Computed values

Neutral Bᵢ in Rh₂Pd [P-3m1, no. 164] (supercell size: 27 atoms, chemical potential limit: Pd-rich) was studied in r²SCAN, where its formation energy E_f equals -0.47 eV.
Within B3LYP, a neutral Ge-on-Si antisite in SnGeSi4N8 [I-4] (28-atom cell) is found to have a calculated largest eigenvalue gap in the neighborhood of the Fermi level of 4.535 eV and a calculated gap between the highest occupied and lowest unoccupied levels of 4.535 eV.
RbTlIn2I4 [P2/m] was studied in GGA-PBEsol, where its average volume per atom equals 42.1 A^3/atom.
Au₇Al₅ [C2/m, no. 12] was studied in HSE, where its near-Fermi-level density of states (DOS, window half-width ≈ 0.4 eV) equals 0.211 states/eV per atom.
A (10-11)-oriented surface of SrMg₂As₂ [P-3m1, no. 164] (13.5 Å thick film) was studied in HSE, where its E_vac − E_VBM equals 4.16 eV.
The (010) surface of La2FeCoCGe2 [Cm] (4.0 Å film) was studied in TM, where its near-Fermi-level density of states (DOS, window half-width ≈ 0.2 eV) equals 0.637 states/eV per atom, its spin polarisation of the electronic states near the Fermi level equals 9.84 % and its maximum site-projected spin moment equals 1.274 μ_B.
Mg_Ti (site 1 of 2) in Ti₂Ir₂Co₂GaAl [P-4m2, no. 115] (1 of 8 replaced) was studied in GGA-PBEsol, where its ΔE_sub equals 1.06 eV.
Within HSE, BaGeO₃ [P2₁2₁2₁, no. 19] is found to have a calculated band gap Eg of 5.53 eV.
Within SevenNet-l3i5 (machine-learned potential), Ag_Cu in La₅CuBi₃ [P6₃/mcm, no. 193] (1 of 4 replaced) is found to have a ΔE_sub of -0.12 eV.
Si_Al in SrPt₃Al₂ [P6/mmm, no. 191] (x_Si = 8.33%) was studied in r²SCAN, where its near-Fermi-level density of states (DOS, window half-width ≈ 0.4 eV) equals 0.280 states/eV per atom.
Within EAM (force field), the (010) surface of Ta3W3Mo2 [Immm] (11.3 Å film) is found to have a specific surface energy of 2.24 J m⁻².
Neutral Va_Se (site 6 of 7) in Ti₂Pt₂Se₇Te [Pm, no. 6] (24 atoms per supercell) was studied in optB88-vdW, where its near-Fermi-level density of states (DOS, window half-width ≈ 0.4 eV) equals 0.460 states/eV per atom.
A (100)-oriented surface of Cd₄HgO₅ [C2/m, no. 12] (9.6 Å thick film) was studied in r²SCAN, where its average nearest-neighbor distance equals 2.177 Å, its extent of the slab's atomic coordinates along the surface normal equals 8.456 Å and its minimum interatomic distance equals 2.075 Å.
LaIrAl₂ [Cmcm, no. 63] was studied in OFR2, where its near-Fermi-level density of states (DOS, window half-width ≈ 0.2 eV) equals 0.703 states/eV per atom.
Within HISS, the (001) surface of HfCoSi [Pnma] (14.0 Å film) is found to have a near-Fermi-level density of states (DOS, window half-width ≈ 0.2 eV) of 0.478 states/eV per atom.
Within r²SCAN, neutral Va_Mg (next to 12 Co and 4 Mg) in Mg₃NbCo₈ [P3m1, no. 156] (36 atoms per supercell) is found to have an average outward displacement of the defect's nearest neighbors of -0.022 Å and a maximum change in position of a host atom of 0.178 Å.
Within r²SCAN, CaPb₂SnTe₄ [P2/m, no. 10] is found to have a lattice parameter a of 7.929 Å, a cell parameter along the b axis of 4.567 Å, a lattice constant c of 7.934 Å, a ρ_calc of 6.640 g/cc, an average nearest-neighbor distance of 3.218 Å and a β (conventional cell) of 109.4 degrees.
A (001)-oriented surface of MoGaO₃ [C2/c, no. 15] (7.8 Å thick film) was studied in HSE (remark: not the ground state; doubtful), where its total magnetic moment per atom equals 0.27 Bohr magnetons per atom.
Si_Al (next to 10 Al, 1 Mo and 1 Ta) in TaMoCo₃Al₇ [P1, no. 1] (1 of 21 replaced) was studied in optB88-vdW (remark: doubtful: it includes the strain energy of another functional's geometry), where its ΔE_sub equals 0.32 eV.
Within HSE, a (100)-oriented surface of Ir₂Si [Pnma, no. 62] (10.5 Å thick film) is found to have a calculated band gap Eg of 0.00 eV.
Neutral Va_Pd in Ca₃Pd₂Ag₇ [C2/m, no. 12] (pure-element reservoirs, 36-atom supercell) was studied in BEEF-vdW (remark: doubtful: it includes the strain energy of another functional's geometry), where its formation energy E_f equals 0.82 eV.
Neutral Va_Sc in ScZrSi [P4/nmm, no. 129] (24 atoms per supercell) was studied in HISS, where its near-Fermi-level density of states (DOS, window half-width ≈ 0.4 eV) equals 0.502 states/eV per atom.
Zr2MoGe6 [C222] was studied in DFT-LDA, where its near-Fermi-level density of states (DOS, window half-width ≈ 0.4 eV) equals 0.333 states/eV per atom.
Within HSE, a (100)-oriented surface of In₆GaSn₂ [C2/m, no. 12] (6.2 Å thick film) (remark: doubtful) is found to have a near-Fermi-level density of states (DOS, window half-width ≈ 0.2 eV) of 0.353 states/eV per atom.
Within r²SCAN, NiHfAs2 [P4/nmm] is found to have a calculated band gap Eg of 0.00 eV.
Within r²SCAN, a 2D form of WReS₃Se [Cm, no. 8] (N = 2 layers) (remark: doubtful) is found to have a vacuum work function of 4.11 eV.
A sheet of GaSF [R3m] (1 layer) was studied in r²SCAN (remark: doubtful), where its E_vac − E_VBM equals 7.43 eV.
Within r²SCAN, TaNbRh₆ [P4/mmm, no. 123] is found to have an average volume per atom of 14.5 A^3/atom.
Cl substituting for O in Sn2CN2O [Pccn] (1 in 8) was studied in GGA-PBEsol, where its ΔE_sub equals 3.08 eV.
Within Stillinger-Weber (force field), Hg₅SeTe₄ [I-4, no. 82] is found to have a modulus of rigidity (Hill average) of 15.12 GPa, a Hill-averaged Young's modulus of 40.69 GPa, a second-order elastic constant C11 of 61.59 GPa, a second-order elastic constant C12 of 33.88 GPa, a second-order elastic constant C13 of 36.47 GPa and a second-order elastic constant C33 of 59.07 GPa.
Within r²SCAN, neutral Va_Ge (site 3 of 4) in Pt₄Ni₄Ge₅Si₃ [Cm, no. 8] (32 atoms per supercell) is found to have a near-Fermi-level density of states (DOS, window half-width ≈ 0.4 eV) of 0.316 states/eV per atom.
Within optB88-vdW, neutral Va_Ti (site 4 of 4) in Ti₉ZnIn₂ [P4/mmm, no. 123] (24 atoms per supercell) is found to have a near-Fermi-level density of states (DOS, window half-width ≈ 0.4 eV) of 1.361 states/eV per atom.